Task: estimate the GGA-PBE result for Sn$_3$CdTe$_4$ (Pm-3m) (remark: doubtful).
Answer: density of states within about 0.4 eV of the Fermi level 0.151 states/eV per atom

Q: What does rev-vdW-DF2 give for CdI2-type FeI$_2$ (remark: doubtful: the average over energy may be far from the value at the Fermi level itself, and can even change the other way)?
A: The density of states within about 0.4 eV of the Fermi level is 1.058 states/eV per atom.